At the rev-vdW-DF2 level, Al(acac)Cl adsorbed on Al/Cu-terminated θ-CuAl2(101) (acac: acetylacetonate) shows a minimum bond length from adsorbed-species aluminum to surface copper of 2.37 angstrom, a shortest bond between an Al atom of the adsorbate and an Al atom of the surface of 2.94 angstrom, a minimum bond length from adsorbed-species oxygen to surface aluminum of 1.93 angstrom, a minimum bond length from adsorbed-species carbon to surface aluminum of 2.11 angstrom, a longest carbon-carbon bond length in the adsorbate of 1.52 angstrom and a longest Al-O bond length in the adsorbate of 1.85 angstrom.